Calculated properties

| formula | space group | theory | result |
|---|---|---|---|
| NiCoMoS4 | Pmmn | r2SCAN+rVV10 | density 5.25 g/cm³; energy above competing phases 45 meV/atom; cohesive energy 4.70 eV/atom; states at Fermi level 0.42 per eV per atom |
| CuLaN2Zr | P2_1/m, #11 | DFT-r2SCAN | density 7.42 g/cm³; energy above competing phases 45 meV/atom; cohesive energy 5.98 eV/atom; states at Fermi level 0.25 per eV per atom |
| OSc2Zr | Cmmm, #65 | DFT-r2SCAN | density 4.65 g/cm³; energy above competing phases 40 meV/atom; cohesive energy 5.72 eV/atom; states at Fermi level 0.89 per eV per atom |
| O5PtSn3 | Pc, #7 | r2SCAN+rVV10 | density 8.40 g/cm³; cohesive energy 4.91 eV/atom; states at Fermi level 0.118 per eV per atom |